[r2SCAN+rVV10] antipolar orthorhombic (Pbca) HfO2 with Gd on 6.25% of the cation sites and compensating vacancies on 1.56% of the O sites, clamped to the polar phase's (111) plane at -3% biaxial strain, in its own lowest orientation, one quasi-random Hf30Gd2O63 cell (remark: not checked against measurements; 4f levels left out): computed energy gap (counting any defect levels) = 4.47 eV
[HSE06] rhombohedral Sb2Te3, manganese substituting for antimony (remark: a further charge may be stable; this method missed its lab check): highest stable charge state = 0.00 e, lowest thermodynamically stable charge state = -1 e
[PBEsol] bare Mo(110), band of the bend of CH bonded to two C and Co (the 5th highest in wavenumber of 6 such; 2 modes per cell) at the reacting site after the step CoCp(CO)2 → Co(C5H5)(CO)* + CO*, 1.1 nm² cell (remark: not checked against measurements; the product may have lower forms): absolute IR intensity A per cell (E-field perpendicular to the surface) = 0.8 km/mol
[r²SCAN] Al7BN8 (Cm), tungsten substituting for boron, atomically ordered alloy (remark: this charge state isn't settled): tungsten Bader net charge at a total defect charge of 0 = 1.59 e
[optB86b-vdW on r2SCAN geometries] NbAl3 (I4/mmm), gallium substituting for aluminum, most favorable crystallographically distinct site, rich conditions limited only by the pure elements or spontaneous vacancies, no other intermetallics or compounds included (remark: not checked against measurements): solution energy of Ga under Nb-rich conditions, relative to bulk Ga = -0.49 eV, solution energy of Ga under Al-rich conditions, relative to bulk Ga = 0.07 eV
[r2SCAN+rVV10] a free-standing (0001) film of 6 cation layers cut from wurtzite (P63mc) ZnO, 2×2 cell, with 4 × (OH⁻ added on the positive face and H⁺ added on the negative face) per 36 Å² cell (remark: not checked against measurements; without spin, though a triplet is lower in r2SCAN+rVV10): effective coordination number (ECoN) of cation layer 1 from the positive polar face = 6.0, effective coordination number (ECoN) of cation layer 2 from the positive polar face = 3.9, effective coordination number (ECoN) of cation layer 3 from the positive polar face = 4.0, effective coordination number (ECoN) of cation layer 4 from the positive polar face = 4.0, effective coordination number (ECoN) of cation layer 5 from the positive polar face = 4.0, effective coordination number (ECoN) of cation layer 6 from the positive polar face = 3.1
[HSE06] interstitial C near the interface of SiO2 on 4H-SiC(1-100), 0.6 Å into the amorphous SiO2 from interface 2, bonded to 1 O + 1 Si at charge +2, bonded to 3 Si at charge -2 (remark: one site in one model; this method missed its lab check): E(+1/0) − EV in terms of the 4H-SiC valence band edge = 0.73 eV, ε(+1/0) relative to the conduction band minimum of 4H-SiC, measured downward = 2.41 eV, thermodynamic charge-state transition energy (+1/0) measured from the valence band top of amorphous SiO2 = 3.21 eV, thermodynamic transition level (+1/0), energy below the conduction band minimum of amorphous SiO2 = 4.26 eV
[rev-vdW-DF2] activated complex for silicon diffusion into the (111) face of iridium, 1.7 Si atoms/nm² coverage, between the energetically preferred surface site and the preferred site 2.15 to 4.3 Å below the surface (remark: the saddle leads to a state with a displaced host atom): maximum host-atom displacement Δr_max = 0.69 angstrom, host strain energy E_strain = 4.11 eV